Relaxed structures from a DFT study of P on Ga's site in GaP (F-43m)

They can include metastable forms and reference structures, such as a clean host or a free molecule. Learned potentials proposed many of the starting structures, and made any amorphous part.

A periodic cell (Ga107P109, charge +2), relaxed in HSE06:
216
Lattice="0 0 16.3558 0 16.3559 0 -16.3559 0 0" pbc="T T T"
Ga -10.901 0.005 0.002
Ga -5.453 5.45 0.001
Ga -2.722 8.182 0.001
Ga -13.632 13.629 0.002
P -15.061 1.433 1.433
P -9.536 1.363 1.361
P -4.108 1.363 1.36
P -1.293 4.021 1.431
P -12.245 4.092 1.36
P -6.818 4.092 1.36
P -14.991 6.837 1.359
P -9.538 6.817 1.363
P -4.064 6.792 1.36
P -12.265 9.544 1.363
P -6.807 9.535 1.364
P -1.363 9.546 1.36
P -14.99 12.264 1.361
P -9.547 12.275 1.364
P -4.089 12.267 1.363
P -12.29 15.018 1.361
P -6.815 14.993 1.363
P -1.363 14.973 1.36
Ga -10.881 2.727 2.725
Ga -5.473 2.728 2.724
P 0.001 2.728 2.724
Ga -13.623 5.459 2.666
Ga -8.177 5.456 2.725
Ga -10.913 8.169 2.721
Ga -5.442 8.17 2.729
Ga 0.001 8.201 2.724
Ga -13.625 10.905 2.725
Ga -8.177 10.905 2.726
Ga -2.728 10.905 2.725
Ga -16.354 13.609 2.725
Ga -10.912 13.64 2.73
Ga -5.441 13.641 2.721
Ga -8.176 16.354 2.725
Ga -2.731 16.351 2.667
Ga -2.732 5.46 2.782
Ga -13.621 16.35 2.784
P -1.291 1.433 4.019
P -15.061 4.019 4.019
P -12.244 1.361 4.09
P -6.817 1.363 4.089
P -9.536 4.091 4.089
P -4.109 4.092 4.089
P -12.291 6.791 4.088
P -6.816 6.817 4.086
P -1.364 6.837 4.089
P -14.99 9.546 4.089
P -9.547 9.535 4.085
P -4.089 9.544 4.086
P -12.264 12.266 4.087
P -6.806 12.275 4.085
P -1.363 12.264 4.089
P -14.989 14.972 4.09
P -9.537 14.992 4.087
P -4.062 15.019 4.088
Ga -5.452 0.004 5.447
Ga -10.901 5.449 5.447
Ga -13.632 8.18 5.447
Ga -2.721 13.629 5.447
Ga -13.622 2.668 5.458
Ga -8.176 2.727 5.454
Ga -2.731 2.785 5.456
Ga -5.467 5.467 5.464
Ga -0.057 5.459 5.456
Ga -8.18 8.181 5.451
Ga -2.739 8.195 5.464
Ga -10.9 10.901 5.452
Ga -5.453 10.908 5.451
Ga 0.002 10.905 5.454
Ga -13.614 13.614 5.465
Ga -8.173 13.628 5.452
Ga -10.886 16.342 5.465
Ga -16.296 16.35 5.458
P -14.989 1.361 6.835
P -9.537 1.365 6.815
P -4.062 1.363 6.789
P -12.29 4.091 6.789
P -6.815 4.089 6.815
P -1.363 4.091 6.834
P -14.991 6.791 6.789
P -9.544 6.813 6.811
P -4.091 6.819 6.817
P -12.268 9.537 6.811
P -6.815 9.543 6.812
P -1.361 9.544 6.815
P -14.992 12.266 6.815
P -9.538 12.266 6.813
P -4.085 12.272 6.811
P -12.262 14.99 6.818
P -6.809 14.997 6.811
P -1.362 15.019 6.789
Ga -8.173 0 8.179
Ga -2.721 0.005 8.178
Ga -16.354 2.727 8.198
Ga -10.912 2.722 8.167
Ga -5.441 2.731 8.167
Ga -13.632 5.449 8.178
Ga -8.18 5.453 8.179
Ga -2.738 5.467 8.192
Ga -10.903 8.179 8.177
Ga -5.456 8.184 8.182
Ga -0.003 8.169 8.167
Ga -13.628 10.901 8.179
Ga -8.176 10.905 8.178
Ga -2.725 10.908 8.179
Ga -16.35 13.64 8.167
Ga -10.897 13.625 8.183
Ga -5.45 13.631 8.177
Ga -13.614 16.343 8.194
P -12.264 1.365 9.542
P -6.806 1.367 9.532
P -1.363 1.363 9.544
P -14.99 4.091 9.544
P -9.547 4.087 9.532
P -4.089 4.089 9.541
P -12.269 6.813 9.535
P -6.815 6.815 9.54
P -1.361 6.817 9.541
P -14.994 9.535 9.532
P -9.541 9.541 9.539
P -4.087 9.544 9.54
P -12.267 12.266 9.541
P -6.813 12.269 9.539
P -1.359 12.275 9.532
P -14.992 14.992 9.542
P -9.538 14.995 9.541
P -4.085 14.997 9.535
Ga -10.9 0 10.906
Ga -5.453 0 10.9
Ga -13.625 2.727 10.903
Ga -8.177 2.726 10.903
Ga -2.728 2.727 10.902
Ga -10.9 5.453 10.9
Ga -5.453 5.454 10.905
Ga 0.001 5.456 10.902
Ga -13.628 8.181 10.9
Ga -8.177 8.18 10.902
Ga -2.726 8.182 10.905
Ga -16.354 10.905 10.903
Ga -10.901 10.905 10.903
Ga -5.452 10.905 10.902
Ga -13.628 13.628 10.906
Ga -8.177 13.629 10.903
Ga -2.725 13.629 10.9
Ga 0.002 16.354 10.903
P -14.99 1.363 12.262
P -9.547 1.367 12.273
P -4.089 1.365 12.264
P -12.265 4.089 12.264
P -6.807 4.088 12.272
P -1.363 4.092 12.261
P -14.993 6.817 12.264
P -9.539 6.815 12.264
P -4.086 6.814 12.269
P -12.267 9.543 12.264
P -6.813 9.542 12.266
P -1.36 9.535 12.272
P -14.994 12.275 12.273
P -9.541 12.269 12.266
P -4.087 12.267 12.264
P -12.269 14.997 12.27
P -6.815 14.995 12.264
P -1.361 14.993 12.264
Ga -13.632 0.004 13.628
Ga -8.18 0 13.626
Ga -10.913 2.731 13.638
Ga -5.442 2.723 13.637
Ga 0.001 2.728 13.606
Ga -13.615 5.467 13.613
Ga -8.174 5.454 13.626
Ga -2.722 5.45 13.626
Ga -16.35 8.17 13.638
Ga -10.898 8.184 13.623
Ga -5.451 8.18 13.628
Ga -13.628 10.908 13.626
Ga -8.177 10.905 13.627
Ga -2.726 10.903 13.626
Ga -10.903 13.631 13.629
Ga -5.456 13.626 13.623
Ga -0.003 13.641 13.638
Ga -2.739 16.343 13.612
P -12.291 1.363 15.017
P -6.816 1.365 14.99
P -1.364 1.363 14.971
P -14.99 4.092 14.971
P -9.538 4.089 14.99
P -4.064 4.092 15.015
P -12.263 6.819 14.988
P -6.81 6.814 14.994
P -1.364 6.792 15.015
P -14.993 9.544 14.99
P -9.539 9.544 14.992
P -4.086 9.539 14.994
P -12.269 12.272 14.994
P -6.815 12.267 14.992
P -1.361 12.267 14.99
P -14.991 15.019 15.017
P -9.544 14.997 14.994
P -4.091 14.991 14.988
Ga -2.732 2.67 16.347
Ga -13.623 2.785 16.349
Ga -16.298 5.46 16.347
Ga -10.887 5.467 16.341
Ga -13.615 8.195 16.341
Ga -2.738 13.615 16.341
Ga -5.467 16.344 16.341
Ga -0.057 16.351 16.348
Ga -8.177 2.727 16.351
Ga -8.174 8.182 16.354
Ga -10.9 10.908 16.354
Ga -5.453 10.903 16.354
Ga 0.001 10.905 16.351
Ga -8.18 13.629 16.354

A periodic cell (Ga107P109, charge +1, net moment 1 μB), relaxed in HSE06:
216
Lattice="0 0 16.3558 0 16.3559 0 -16.3559 0 0" pbc="T T T"
Ga -10.904 0.001 0.001
Ga -5.474 0.009 0.009
Ga -8.186 2.732 0.005
Ga -10.923 5.441 0.002
Ga -5.456 5.456 0.011
Ga -0.009 5.473 0.009
Ga -13.633 8.184 0.002
Ga -8.176 8.177 0.005
Ga -2.732 8.186 0.005
Ga -10.895 10.895 0
Ga -5.441 10.923 0.002
Ga -0.001 10.904 0
Ga -8.184 13.633 0.002
P -0.045 0.046 0.059
Ga -2.758 2.758 0.064
P -15.112 1.354 1.355
P -9.548 1.365 1.365
P -4.125 1.381 1.381
P -12.303 4.062 1.363
P -6.829 4.099 1.368
P -1.381 4.125 1.381
P -14.997 6.824 1.368
P -9.556 6.813 1.363
P -4.099 6.829 1.368
P -12.271 9.547 1.364
P -1.365 9.548 1.365
P -6.813 9.556 1.363
P -14.99 12.275 1.351
P -9.546 12.271 1.364
P -4.062 12.303 1.363
P -12.275 14.99 1.351
P -6.824 14.997 1.368
P -1.354 15.113 1.354
Ga -8.186 0.006 2.731
Ga -10.914 2.725 2.724
Ga -5.482 2.749 2.748
Ga -13.64 5.455 2.726
Ga -8.192 5.461 2.732
Ga -2.749 5.482 2.748
Ga -10.91 8.181 2.728
Ga -5.461 8.192 2.732
Ga -0.006 8.186 2.731
Ga -13.632 10.909 2.729
Ga -8.181 10.911 2.728
Ga -2.725 10.914 2.724
Ga -10.909 13.632 2.729
Ga -5.455 13.64 2.726
Ga -16.321 13.656 2.712
Ga -13.656 16.321 2.712
Ga -2.766 0.064 2.766
Ga -0.064 2.766 2.766
P -12.303 1.364 4.063
P -6.829 1.369 4.099
P -1.382 1.382 4.126
P -15 4.093 4.093
P -9.555 4.09 4.089
P -4.102 4.102 4.101
P -12.274 6.815 4.087
P -6.823 6.823 4.092
P -1.369 6.829 4.099
P -14.997 9.549 4.089
P -9.544 9.544 4.088
P -4.09 9.555 4.089
P -12.271 12.271 4.091
P -6.815 12.275 4.087
P -1.363 12.303 4.063
P -15 15.001 4.108
P -9.549 14.997 4.089
P -4.093 15 4.093
Ga -10.923 0.002 5.441
Ga -0.002 10.923 5.441
Ga -5.459 0.011 5.459
Ga -0.009 0.009 5.473
Ga -13.64 2.727 5.455
Ga -8.191 2.733 5.46
Ga -2.749 2.749 5.482
Ga -10.912 5.456 5.455
Ga -5.464 5.464 5.464
Ga -0.011 5.459 5.459
Ga -13.635 8.181 5.451
Ga -8.184 8.184 5.456
Ga -2.733 8.192 5.46
Ga -10.905 10.905 5.452
Ga -5.456 10.912 5.455
Ga -13.626 13.627 5.463
Ga -8.181 13.635 5.451
Ga -2.727 13.64 5.455
P -14.997 1.369 6.824
P -9.555 1.364 6.812
P -4.1 1.369 6.829
P -12.274 4.088 6.814
P -6.823 4.092 6.822
P -1.369 4.1 6.829
P -14.997 6.816 6.814
P -9.546 6.817 6.816
P -4.092 6.823 6.822
P -12.269 9.541 6.812
P -6.817 9.546 6.816
P -1.364 9.555 6.812
P -14.998 12.271 6.818
P -9.541 12.269 6.812
P -4.088 12.274 6.814
P -12.271 14.998 6.818
P -6.816 14.997 6.814
P -1.369 14.997 6.824
Ga -13.632 0.003 8.184
Ga -8.176 0.005 8.177
Ga -2.732 0.006 8.185
Ga -10.91 2.729 8.18
Ga -5.461 2.733 8.192
Ga -0.006 2.732 8.185
Ga -13.635 5.453 8.179
Ga -8.184 5.457 8.183
Ga -2.733 5.461 8.192
Ga -10.907 8.179 8.179
Ga -5.456 8.184 8.183
Ga -0.005 8.176 8.176
Ga -13.631 10.901 8.175
Ga -8.179 10.907 8.179
Ga -2.729 10.91 8.18
Ga -10.901 13.631 8.175
Ga -5.453 13.635 8.179
Ga -0.003 13.632 8.184
P -12.269 1.365 9.545
P -1.366 1.366 9.546
P -14.997 4.091 9.547
P -9.544 4.089 9.544
P -12.269 6.813 9.54
P -6.816 6.817 9.545
P -14.993 9.534 9.533
P -9.541 9.541 9.54
P -4.088 9.544 9.544
P -12.264 12.264 9.534
P -6.813 12.269 9.54
P -1.365 12.269 9.545
P -14.993 14.994 9.544
P -9.534 14.993 9.534
P -4.091 14.997 9.547
P -6.812 1.364 9.556
P -4.09 4.09 9.555
P -1.363 6.812 9.556
Ga -10.892 0 10.892
Ga -5.441 0.001 10.923
Ga -0.001 0.001 10.901
Ga -13.63 2.731 10.905
Ga -8.181 2.729 10.911
Ga -2.724 2.724 10.914
Ga -0.001 5.441 10.923
Ga -10.905 5.453 10.905
Ga -5.455 5.455 10.912
Ga -13.631 8.175 10.901
Ga -8.179 8.179 10.906
Ga -2.729 8.181 10.911
Ga -10.903 10.903 10.903
Ga -5.453 10.905 10.905
Ga 0 10.892 10.892
Ga -13.625 13.625 10.895
Ga -8.175 13.631 10.901
Ga -2.731 13.63 10.905
P -14.982 12.246 12.245
P -12.246 14.982 12.245
P -14.988 1.353 12.269
P -9.546 1.365 12.27
P -4.06 1.362 12.304
P -12.271 4.092 12.27
P -6.814 4.088 12.275
P -1.362 4.06 12.304
P -14.998 6.818 12.271
P -9.54 6.813 12.269
P -4.088 6.814 12.275
P -12.264 9.534 12.264
P -6.813 9.54 12.269
P -1.365 9.546 12.27
P -9.534 12.264 12.264
P -4.092 12.271 12.27
P -6.818 14.998 12.271
P -1.353 14.988 12.269
Ga -8.184 0.003 13.632
Ga -10.908 2.73 13.631
Ga -5.454 2.726 13.64
Ga -13.626 5.464 13.626
Ga -8.18 5.452 13.635
Ga -2.726 5.454 13.64
Ga -10.901 8.175 13.631
Ga -5.452 8.18 13.635
Ga -0.003 8.184 13.632
Ga -13.625 10.896 13.625
Ga -8.175 10.901 13.631
Ga -2.73 10.908 13.631
Ga -16.344 13.599 13.595
Ga -10.896 13.625 13.625
Ga -5.463 13.626 13.626
Ga -13.599 16.344 13.596
Ga -16.316 2.709 13.655
Ga -2.709 16.317 13.655
P -14.923 14.923 14.908
P -12.274 1.353 14.988
P -6.824 1.369 14.997
P -15 4.108 15
P -9.549 4.09 14.997
P -4.088 4.088 15.001
P -12.271 6.818 14.997
P -6.814 6.814 14.997
P -1.369 6.824 14.997
P -14.994 9.545 14.993
P -9.535 9.535 14.993
P -4.09 9.549 14.997
P -12.25 12.25 14.983
P -6.818 12.272 14.997
P -1.353 12.274 14.988
P -9.545 14.994 14.993
P -4.108 15.001 15
P -1.341 1.341 15.113
Ga -13.656 2.712 16.32
Ga -13.606 13.606 16.34
Ga -2.711 13.657 16.32

A periodic cell (Ga107P109), relaxed in HSE06:
216
Lattice="0 0 16.3558 0 16.3559 0 -16.3559 0 0" pbc="T T T"
Ga -10.919 5.436 0
Ga -13.629 8.173 0
Ga -8.174 8.174 0
Ga -16.347 10.892 0.009
Ga -10.886 10.887 0.007
Ga -5.436 10.919 0
Ga -13.587 13.587 0.009
Ga -8.173 13.629 0
Ga -10.892 16.347 0.009
P -15.651 15.651 0.705
P -4.081 1.392 1.328
P -1.392 4.081 1.328
P -14.994 1.309 1.362
P -9.536 1.364 1.363
P -12.297 4.056 1.357
P -6.815 4.092 1.358
P -14.996 6.812 1.36
P -9.547 6.806 1.359
P -4.092 6.815 1.358
P -12.262 9.532 1.365
P -6.805 9.547 1.359
P -1.364 9.536 1.363
P -14.986 12.25 1.37
P -9.532 12.262 1.365
P -4.056 12.297 1.357
P -12.25 14.986 1.37
P -6.812 14.996 1.36
P -1.309 14.994 1.362
Ga -8.173 0 2.727
Ga -2.722 0.062 2.7
Ga -10.903 2.722 2.725
Ga -5.446 2.727 2.713
Ga -0.062 2.722 2.7
Ga -13.638 5.444 2.718
Ga -2.727 5.446 2.713
Ga -8.177 5.451 2.723
Ga -10.902 8.169 2.728
Ga -5.451 8.177 2.723
Ga 0 8.173 2.727
Ga -13.623 10.889 2.733
Ga -8.169 10.902 2.728
Ga -2.722 10.903 2.725
Ga -10.889 13.623 2.732
Ga -5.444 13.638 2.718
Ga -16.347 13.587 2.769
Ga -13.587 16.347 2.769
P -12.239 1.368 4.117
P -6.807 1.364 4.082
P -1.362 1.362 4.103
P -14.999 4.056 4.059
P -9.541 4.088 4.085
P -4.09 4.09 4.083
P -12.27 6.803 4.086
P -6.816 6.816 4.085
P -1.364 6.807 4.082
P -14.991 9.532 4.094
P -9.54 9.54 4.088
P -4.088 9.541 4.085
P -1.368 12.239 4.117
P -12.265 12.265 4.091
P -6.803 12.27 4.086
P -14.986 14.986 4.106
P -9.532 14.991 4.094
P -4.056 14.999 4.059
Ga -5.436 0 5.437
Ga -8.176 2.723 5.447
Ga 0 5.436 5.437
Ga -5.453 5.453 5.447
Ga -2.723 8.176 5.447
Ga -13.631 2.722 5.453
Ga -2.734 2.734 5.455
Ga -10.904 5.447 5.452
Ga -13.628 8.169 5.454
Ga -8.177 8.178 5.451
Ga -16.349 10.886 5.469
Ga -10.902 10.902 5.454
Ga -5.447 10.904 5.452
Ga -13.623 13.623 5.466
Ga -8.169 13.628 5.454
Ga -2.722 13.631 5.453
Ga -16.347 16.347 5.464
Ga -10.886 16.349 5.469
P -14.993 1.364 6.82
P -9.533 1.364 6.823
P -4.089 1.363 6.814
P -12.271 4.088 6.815
P -6.818 4.091 6.809
P -1.363 4.089 6.814
P -14.997 6.806 6.809
P -9.543 6.815 6.812
P -4.091 6.818 6.809
P -12.268 9.54 6.816
P -6.815 9.544 6.812
P -1.364 9.533 6.823
P -14.991 12.262 6.824
P -9.54 12.268 6.816
P -4.088 12.271 6.815
P -12.262 14.991 6.824
P -6.805 14.997 6.809
P -1.364 14.993 6.82
Ga -13.629 0 8.182
Ga -8.173 0 8.182
Ga -2.726 0.004 8.182
Ga -10.908 2.723 8.18
Ga -5.457 2.728 8.174
Ga -0.004 2.726 8.182
Ga -13.633 5.451 8.179
Ga -8.181 5.453 8.175
Ga -2.728 5.457 8.174
Ga -10.905 8.178 8.178
Ga -5.453 8.181 8.175
Ga 0 8.174 8.182
Ga -13.628 10.902 8.187
Ga -8.177 10.905 8.178
Ga -2.723 10.908 8.18
Ga -10.902 13.628 8.187
Ga -5.451 13.633 8.179
Ga 0 13.629 8.182
P -12.274 1.364 9.549
P -6.816 1.365 9.54
P -1.367 1.367 9.545
P -14.998 4.092 9.541
P -9.547 4.091 9.538
P -4.095 4.095 9.531
P -12.271 6.816 9.539
P -6.819 6.819 9.537
P -1.365 6.816 9.54
P -9.543 9.543 9.541
P -4.091 9.547 9.538
P -6.816 12.271 9.539
P -1.364 12.274 9.549
P -14.996 14.996 9.543
P -4.092 14.998 9.541
P -14.997 9.547 9.55
P -12.27 12.27 9.553
P -9.547 14.997 9.55
Ga -10.919 0.001 10.919
Ga -5.449 0.009 10.906
Ga -0.002 0.002 10.91
Ga -13.643 2.727 10.91
Ga -8.182 2.728 10.899
Ga -2.737 2.737 10.903
Ga -0.009 5.449 10.906
Ga -10.909 5.453 10.903
Ga -5.456 5.456 10.9
Ga -13.633 8.177 10.905
Ga -8.181 8.181 10.903
Ga -2.728 8.182 10.899
Ga -10.904 10.904 10.909
Ga -5.453 10.909 10.903
Ga -0.001 10.919 10.919
Ga -13.638 13.638 10.912
Ga -8.177 13.633 10.905
Ga -2.727 13.643 10.91
P -15.028 1.392 12.275
P -9.542 1.363 12.267
P -4.095 1.373 12.26
P -12.272 4.09 12.265
P -6.825 4.095 12.261
P -1.373 4.095 12.26
P -14.998 6.815 12.264
P -9.547 6.818 12.265
P -4.095 6.825 12.261
P -12.271 9.541 12.268
P -6.818 9.547 12.265
P -1.363 9.542 12.267
P -14.999 12.297 12.299
P -9.541 12.271 12.268
P -4.09 12.273 12.265
P -12.297 14.999 12.299
P -6.815 14.998 12.264
P -1.392 15.028 12.275
Ga -8.174 0.004 13.63
Ga -13.656 0.062 13.634
Ga -10.9 2.734 13.622
Ga -5.453 2.737 13.619
Ga -13.643 5.446 13.629
Ga -8.182 5.457 13.628
Ga -2.737 5.453 13.619
Ga -10.908 8.176 13.633
Ga -5.457 8.182 13.628
Ga -0.004 8.174 13.63
Ga -13.631 10.903 13.634
Ga -8.176 10.908 13.633
Ga -2.734 10.9 13.622
Ga -10.903 13.631 13.634
Ga -5.446 13.643 13.629
Ga -0.062 13.656 13.634
Ga -2.683 0.105 13.672
Ga -0.104 2.684 13.672
P -12.252 1.362 14.994
P -6.811 1.367 14.989
P -15.028 4.081 14.964
P -9.542 4.089 14.993
P -4.095 4.095 14.983
P -12.274 6.807 14.992
P -6.816 6.816 14.991
P -1.367 6.811 14.989
P -14.993 9.536 14.992
P -9.533 9.533 14.992
P -4.089 9.542 14.993
P -12.239 12.239 14.988
P -6.807 12.274 14.992
P -1.362 12.253 14.994
P -14.994 14.994 15.047
P -9.536 14.993 14.992
P -4.081 15.028 14.964
P -1.261 1.261 15.094
Ga -13.656 2.722 16.294
Ga -2.684 2.684 16.251
Ga -5.449 5.45 16.347
Ga -2.722 13.656 16.294
Ga -5.446 0.002 16.354
Ga -8.174 2.726 16.352
Ga -0.002 5.446 16.354
Ga -2.726 8.174 16.352
